[LDA] wz-Al₀.₆₇Sc₀.₃₃N with Ge and compensating vacancies on 6.25% and 2.08% of the cation lattice sites, respectively, stress-free, one quasi-random Al28Sc16Ge3N48 cell (remark: not checked against measurements): lattice constant a = 3.250 Å, lattice constant c = 4.930 Å
[PBEsol] planar-constrained layered hexagonal phase of Al₀.₇₅Sc₀.₂₅N with 2.08% of the cations replaced by Mg and 2.08% of the anions by O, stress-free, one quasi-random Al35Sc12MgN47O cell (remark: not checked against measurements): lattice constant a = 3.405 Å, lattice constant c = 4.244 Å